rev-vdW-DF2//r2SCAN+rVV10 predicts that AlCl3 at the OH-terminated Si(111) surface, one OH per topmost Si (coverage 0.87 per nm², intact) (remark: not checked against measurements; an idealized termination) has an adsorption energy (against half a free Al2Cl6 molecule) of -1.16 eV.
rev-vdW-DF2 predicts that the reaction AlH(N(CH3)2)2* → Al(N(CH3)2)2* + H* on Al-terminated Al3Ta(110) (remark: this method puts whole depositions too far uphill) has a reaction energy (each species adsorbed separately) of 0.78 eV.
r2SCAN+rVV10//rev-vdW-DF2 predicts that the loss of one H atom from adsorbed CH$_3$C(CH$_3$)OH to the Rh(111) surface, leaving CH$_3$C(CH$_2$)OH* and H* (remark: the same calculation in rev-vdW-DF2 missed its lab check; the slab's lower magnetic state isn't used) has an activation barrier from the adsorbed reactant of 0.51 eV.
B2GP-PLYP-D3(BJ)//ωB97X-D3(BJ) gives gaseous InH3(PH3) (name: trihydrido(phosphine)indium) (remark: not checked against measurements) a vertical ionization energy of 9.70 eV, an adiabatic ionization energy (the cation is in loosely held pieces) of 7.24 eV, an adiabatic electron affinity (the anion is in loosely held pieces) of 0.14 eV and an anion vertical detachment energy (the anion is in loosely held pieces) of 1.25 eV.